First-principles data

When MnAlSiO5 [Pnnm] is calculated with r2SCAN+U, the elastic tensor component C11 is 178 GPa, the elastic tensor component C12 is 84.6 GPa, the elastic tensor component C13 is 92.5 GPa, the elastic tensor component C22 is 224 GPa, the elastic tensor component C23 is 90.6 GPa and the elastic tensor component C33 is 313 GPa. When YRuAl₅ [P4/mmm] is calculated with r²SCAN, the elastic tensor component C11 is 208 GPa, the elastic tensor component C12 is 34.4 GPa, the elastic tensor component C13 is 57.6 GPa, the elastic tensor component C33 is 193 GPa, the elastic tensor component C44 is 82.2 GPa and the elastic tensor component C66 is 57.3 GPa. We ran r²SCAN on TaPd₄In [C2/m] and found that its elastic tensor component C11 is 288 GPa, its elastic tensor component C12 is 135 GPa, its elastic tensor component C13 is 133 GPa, its elastic tensor component C22 is 159 GPa, its elastic tensor component C23 is 173 GPa and its elastic tensor component C33 is 243 GPa. When MnFe₂SnC [C2/m] is calculated with r²SCAN, the elastic tensor component C44 is 62.6 GPa, the elastic tensor component C55 is 69.6 GPa, the elastic tensor component C66 is 88.6 GPa, the elastic tensor component C15 is 8.6 GPa, the elastic tensor component C25 is 7.1 GPa and the elastic tensor component C35 is 5.4 GPa. We ran r2SCAN+rVV10 on C₁₀H₂₈Cl₂N₂O₂S₂ [P-1] and found that its elastic tensor component C44 is 5.6 GPa, its elastic tensor component C55 is 8.2 GPa, its elastic tensor component C66 is 6.0 GPa, its elastic tensor component C14 is 0.2 GPa, its elastic tensor component C15 is -4.0 GPa and its elastic tensor component C16 is 0.0 GPa. When ScTi₃Rh₄ [P4/mmm] is calculated with r²SCAN, the elastic tensor component C11 is 243 GPa, the elastic tensor component C12 is 146 GPa, the elastic tensor component C13 is 163 GPa, the elastic tensor component C33 is 222 GPa, the elastic tensor component C44 is 54.8 GPa and the elastic tensor component C66 is 66.0 GPa. When Co₅CuGa₄ [P4/mmm] is calculated with r²SCAN, the elastic tensor component C11 is 232 GPa, the elastic tensor component C12 is 154 GPa, the elastic tensor component C13 is 141 GPa, the elastic tensor component C33 is 228 GPa, the elastic tensor component C44 is 119 GPa and the elastic tensor component C66 is 121 GPa. When TiAu3Al2 [P63/mmc] is calculated with r²SCAN, the elastic tensor component C11 is 216 GPa, the elastic tensor component C12 is 140 GPa, the elastic tensor component C13 is 99.7 GPa, the elastic tensor component C33 is 127 GPa and the elastic tensor component C44 is 34.1 GPa. When SrMg2O3 [Immm] is calculated with r²SCAN, the elastic tensor component C11 is 197 GPa, the elastic tensor component C12 is 73.5 GPa, the elastic tensor component C13 is 60.7 GPa, the elastic tensor component C22 is 245 GPa, the elastic tensor component C23 is 81.3 GPa and the elastic tensor component C33 is 244 GPa. We ran r2SCAN+U on Sr₃MnTi₂O₉ [P-3m1] and found that its elastic tensor component C11 is 356 GPa, its elastic tensor component C12 is 107 GPa, its elastic tensor component C13 is 104 GPa, its elastic tensor component C33 is 357 GPa, its elastic tensor component C44 is 122 GPa and its elastic tensor component C14 is 3.0 GPa. We ran r²SCAN on AuSc₆Se₃S₂ [C2/m] and found that its elastic tensor component C11 is 151 GPa, its elastic tensor component C12 is 50.4 GPa, its elastic tensor component C13 is 59.6 GPa, its elastic tensor component C22 is 151 GPa, its elastic tensor component C23 is 59.9 GPa and its elastic tensor component C33 is 133 GPa. When Rh₂NbGe [I4/mmm] is calculated with r²SCAN, the elastic tensor component C11 is 280 GPa, the elastic tensor component C12 is 239 GPa, the elastic tensor component C13 is 176 GPa, the elastic tensor component C33 is 356 GPa, the elastic tensor component C44 is 69.7 GPa and the elastic tensor component C66 is 110 GPa. We ran r2SCAN+rVV10 on C₁₂H₁₄O₂S [P-1] and found that its elastic tensor component C24 is 1.1 GPa, its elastic tensor component C25 is 0.4 GPa, its elastic tensor component C26 is 6.3 GPa, its elastic tensor component C34 is 0.6 GPa, its elastic tensor component C35 is 2.5 GPa and its elastic tensor component C36 is -1.1 GPa. We ran r2SCAN+rVV10 on Sb₄O₂S₃ [P-1] and found that its elastic tensor component C44 is 9.4 GPa, its elastic tensor component C55 is 9.8 GPa, its elastic tensor component C66 is 12.0 GPa, its elastic tensor component C14 is -0.9 GPa, its elastic tensor component C15 is -1.2 GPa and its elastic tensor component C16 is -3.8 GPa. When TiIrZn₂ [Pmmn] is calculated with r²SCAN, the elastic tensor component C44 is 79.7 GPa, the elastic tensor component C55 is 61.6 GPa and the elastic tensor component C66 is 67.8 GPa. When schmitterite (UTeO5) [Pbcm] is calculated with r2SCAN+rVV10, the elastic tensor component C44 is 74.4 GPa, the elastic tensor component C55 is 12.5 GPa and the elastic tensor component C66 is 33.4 GPa. We ran r²SCAN on Sr₂PdZn₇ [P-4m2] and found that its elastic tensor component C11 is 90.0 GPa, its elastic tensor component C12 is 31.6 GPa, its elastic tensor component C13 is 54.6 GPa, its elastic tensor component C33 is 77.9 GPa, its elastic tensor component C44 is 20.9 GPa and its elastic tensor component C66 is 16.5 GPa. When Sr₃Ga₂Sb₄ [C2/c] is calculated with r2SCAN+rVV10, the elastic tensor component C11 is 72.2 GPa, the elastic tensor component C12 is 19.3 GPa, the elastic tensor component C13 is 25.3 GPa, the elastic tensor component C22 is 90.5 GPa, the elastic tensor component C23 is 21.2 GPa and the elastic tensor component C33 is 60.3 GPa. When FeGeF₆ [P-1] is calculated with r2SCAN+U, the elastic tensor component C11 is 60.6 GPa, the elastic tensor component C12 is -4.4 GPa, the elastic tensor component C13 is 26.1 GPa, the elastic tensor component C22 is 59.5 GPa, the elastic tensor component C23 is 32.9 GPa and the elastic tensor component C33 is 92.3 GPa. When lithium ditungstate [P-1] is calculated with r²SCAN, the elastic tensor component C45 is -2.0 GPa, the elastic tensor component C46 is -0.4 GPa and the elastic tensor component C56 is -13.6 GPa. We ran r²SCAN on SrPt₅Si₂ [Immm] and found that its elastic tensor component C44 is 52.5 GPa, its elastic tensor component C55 is 104 GPa and its elastic tensor component C66 is 69.9 GPa. We ran r²SCAN on Sc₃Hf₂TaN₆ [C2/m] and found that its elastic tensor component C11 is 496 GPa, its elastic tensor component C12 is 126 GPa, its elastic tensor component C13 is 143 GPa, its elastic tensor component C22 is 498 GPa, its elastic tensor component C23 is 145 GPa and its elastic tensor component C33 is 477 GPa. We ran r2SCAN+rVV10 on C₇H₉LiO₉S [P-1] and found that its elastic tensor component C24 is 3.2 GPa, its elastic tensor component C25 is -4.1 GPa, its elastic tensor component C26 is -11.1 GPa, its elastic tensor component C34 is 12.7 GPa, its elastic tensor component C35 is -15.9 GPa and its elastic tensor component C36 is -7.9 GPa. We ran r2SCAN+U on MnV₃(PO₄)₆ [P1] and found that its elastic tensor component C11 is 147 GPa, its elastic tensor component C12 is 14.8 GPa, its elastic tensor component C13 is 46.5 GPa, its elastic tensor component C22 is 144 GPa, its elastic tensor component C23 is 45.4 GPa and its elastic tensor component C33 is 97.2 GPa.